{"formula": "ScAgGeS3", "sg": "Cmcm", "xc": "DFT (r2SCAN)", "E_above_hull [meV atom⁻¹]": 94, "E_coh [eV per atom]": 4.25, "density [g/cc]": 4.22}
{"formula": "Ru2Sc", "sg": "P63/mmc", "xc": "DFT (r2SCAN)", "N_3d(EF) of Sc in states/(eV·Sc atom)": 0.43, "N_4d(EF) of Ru in states/(eV·Ru atom)": 1.18}
{"formula": "PuAgKBr6", "sg": "P-31c", "xc": "r²SCAN+rVV10 shifted to the HSE06 gap", "static index of refraction (electronic only)": 1.97, "high-frequency dielectric constant": 3.87, "real part of the complex refractive index at 589 nm": 1.77, "birefringence Δn at long wavelengths": 0.136, "birefringence (λ = 589 nm)": 0.127, "photon energy at which the direct absorption coefficient reaches 1 μm⁻¹ [eV]": 1.48}
{"formula": "SrNiZn2", "sg": "R3m", "xc": "DFT (r2SCAN)", "heat of formation [eV per atom]": -0.23}
{"formula": "CoMg2Y", "sg": "Cmcm", "xc": "DFT (r2SCAN)", "heat of formation [eV per atom]": -0.01}
{"formula": "AuAsTe", "sg": "Cm", "xc": "r²SCAN+rVV10", "⟨q_Bader⟩(Au) [e]": -0.22, "⟨q_Bader⟩(As) [e]": 0.08, "⟨q_Bader⟩(Te) [e]": 0.14}
{"formula": "OsWV2", "sg": "Fm-3m", "xc": "DFT (r2SCAN)", "unscreened Drude plasma energy [eV]": 4.49, "lowest-energy plasmon [eV]": 14.29, "fraction of incident sunlight absorbed by an opaque specimen [%]": 36, "luminous transmittance of a 10 nm thick film [%]": 14, "average imaginary part of the interband relative permittivity (800–2500 nm)": 74}
{"formula": "Cu2Sc2Y", "sg": "Cmcm", "xc": "DFT (r2SCAN)", "⟨q_Bader⟩(Y) [e]": 1.39, "⟨q_Bader⟩(Sc) [e]": 1.10, "⟨q_Bader⟩(Cu) [e]": -1.67}
{"formula": "CaBi4O9", "sg": "P2/c", "xc": "DFT (r2SCAN)", "bulk modulus divided by modulus of rigidity": 1.94, "longitudinal sound velocity [km/s]": 4.10, "shear wave velocity [km/s]": 2.27, "vm [km/s]": 2.53, "T_Debye [K]": 307, "minimal lattice thermal conductivity (k_min) [W/(m K)]": 0.80}
{"formula": "ZnBi2Ba3O9", "sg": "P-3m1", "xc": "DFT (r2SCAN)", "first-neighbor distance r(Bi–O) [Å]": 2.06, "first-neighbor distance r(Zn–O) [Å]": 2.09, "first-neighbor distance r(Ba–O) [Å]": 2.93}
{"formula": "AuSc", "sg": "Cmcm", "xc": "DFT (r2SCAN)", "absorptive part of the interband relative permittivity at 3 eV": 8.7, "absorptive part of the interband relative permittivity at 5 eV": 6.7}
{"formula": "GaZn2Sr4Si5", "sg": "P-6m2", "xc": "DFT (r2SCAN)", "R at λ = 450 nm [%]": 40, "R at λ = 550 nm [%]": 33, "R at λ = 633 nm [%]": 35, "R at λ = 650 nm [%]": 35}
{"formula": "Fe2Al", "sg": "I41/amd", "xc": "DFT (r2SCAN)", "total magnetic moment per atom [μ_B/atom]": 1.66}
{"formula": "BaW16O56P4", "sg": "C2/m", "xc": "r²SCAN+U", "zz component of the Ba electric-field-gradient tensor in its principal axis system [×10²¹ V/m²]": -12.8, "quadrupole asymmetry parameter for barium": 0.85, "absolute value of the nuclear quadrupole coupling constant of barium [MHz]": 73.2, "max. NQR freq. (Ba) [MHz]": 40.7, "zz component of the P electric-field-gradient tensor in its principal axis system [×10²¹ V/m²]": 4.75, "quadrupole asymmetry parameter for phosphorus": 0.24}
{"formula": "ScNdGe", "sg": "I4/mmm", "xc": "DFT (r2SCAN)", "volume [Å3/atom]": 24.8}
{"formula": "Sn2Au", "sg": "I4/mcm", "xc": "DFT (r2SCAN)", "plasma frequency ωp [eV]": 6.95, "rms band velocity at the Fermi level [×10⁵ m/s]": 11.6, "interconnect figure of merit ρλ [×10⁻¹⁶ Ω m²]": 12.3, "ωp,min [eV]": 6.93, "max. plasma freq. [eV]": 6.98, "ρλ product along the best axis [×10⁻¹⁶ Ω m²]": 12.3}
{"formula": "CuRh2Mg8", "sg": "C2/m", "xc": "DFT (r2SCAN)", "unscreened Drude plasma energy [eV]": 5.06, "minimum principal-axis bare plasma energy ħω_p,min [eV]": 4.94, "lowest-energy plasmon [eV]": 12.57, "plasmonic FOM (−Re ε/Im ε) at 633 nm": 0.36, "fraction of incident sunlight absorbed by an opaque specimen [%]": 31, "luminous transmittance of a 10 nm thick film [%]": 24}
{"formula": "CsSiBO4", "sg": "Pna21", "xc": "DFT (r2SCAN)", "electron effective mass [m₀]": 0.50}
{"formula": "ZnIr5", "sg": "P4/mmm", "xc": "DFT (r2SCAN)", "Ir 5d electron count per atom (filled states)": 7.9, "band center ε_5d − EF of occupied Ir states [eV]": -3.81, "Zn 3d electron count per atom (filled states)": 10, "band center ε_3d − EF of occupied Zn states [eV]": -7.37}
{"formula": "PdRh6Mn", "sg": "P4/mmm", "xc": "DFT (r2SCAN)", "heat of formation [eV per atom]": -0.06}
{"formula": "Pt2VTi", "sg": "P4/mmm", "xc": "DFT (r2SCAN)", "density of states at the Fermi level with spin-orbit coupling [per eV per atom]": 0.52, "cohesive energy Ec including the spin-orbit interaction [eV per atom]": 5.73}
{"formula": "Co3Fe", "sg": "Immm", "xc": "DFT (r2SCAN)", "saturation magnetization [T]": 2.24, "degree of spin polarisation at the Fermi energy [%]": -62}
{"formula": "RhBaAsF", "sg": "P4/nmm", "xc": "DFT (r2SCAN)", "total magnetic moment per atom [μ_B/atom]": 0.10}
{"formula": "IrMgY2", "sg": "P4/mmm", "xc": "DFT (r2SCAN)", "volume [Å3/atom]": 24.0}
{"formula": "Al2GaCu3Se6", "sg": "C2", "xc": "DFT (r2SCAN)", "conduction-band density-of-states effective mass [m₀]": 0.14, "300 K effective density of conduction-band states NC [per cm³]": 1.4e+18, "energy distance from the lowest conduction band to the next [eV]": 0.86, "effective mass of holes [m₀]": 0.86, "valence-band density-of-states effective mass [m₀]": 0.93, "Nv at 300 K [per cm³]": 2.2e+19}
{"formula": "NiZr2Se4", "sg": "C2/m", "xc": "DFT (r2SCAN)", "zz component of the Ni electric-field-gradient tensor in its principal axis system [×10²¹ V/m²]": 2.47, "quadrupole asymmetry parameter for nickel": 0.99, "absolute value of the nuclear quadrupole coupling constant of nickel [MHz]": 9.67, "max. NQR freq. (Ni) [MHz]": 5.56, "zz component of the Zr electric-field-gradient tensor in its principal axis system [×10²¹ V/m²]": -3.09, "quadrupole asymmetry parameter for zirconium": 0.27}
{"formula": "Y2FeGe2", "sg": "C2/m", "xc": "DFT (r2SCAN)", "zz component of the Fe electric-field-gradient tensor in its principal axis system [×10²¹ V/m²]": -3.05, "quadrupole asymmetry parameter for iron": 0.83}
{"formula": "Al2PdBa2", "sg": "R-3m", "xc": "DFT (r2SCAN)", "Ba 5p electron count per atom (filled states)": 6.0, "band center ε_5p − EF of occupied Ba states [eV]": -14.26, "Pd 4d electron count per atom (filled states)": 9.4, "band center ε_4d − EF of occupied Pd states [eV]": -3.51, "Al 3p electron count per atom (filled states)": 2.5, "band center ε_3p − EF of occupied Al states [eV]": -2.44}
{"formula": "ZrFeNi", "sg": "Imma", "xc": "DFT (r2SCAN)", "shortest Fe–Fe bond length [Å]": 2.44, "first-neighbor distance r(Fe–Ni) [Å]": 2.48, "first-neighbor distance r(Zr–Ni) [Å]": 2.88}
{"formula": "TaYS4", "sg": "C2/c", "xc": "r²SCAN+rVV10", "valence-band density-of-states effective mass [m₀]": 1.7, "Nv at 300 K [per cm³]": 5.7e+19, "energy separation between the two highest valence bands [eV]": 0.19}
{"formula": "TcBr2", "sg": "C2/m", "xc": "r²SCAN+rVV10", "conduction-band density-of-states effective mass [m₀]": 1.3, "300 K effective density of conduction-band states NC [per cm³]": 3.6e+19, "energy distance from the lowest conduction band to the next [eV]": 0.45, "effective mass of holes [m₀]": 4.0, "valence-band density-of-states effective mass [m₀]": 9.8, "Nv at 300 K [per cm³]": 7.7e+20}
{"formula": "IrRhCoTi", "sg": "Pmmm", "xc": "DFT (r2SCAN)", "heat of formation [eV per atom]": -0.57}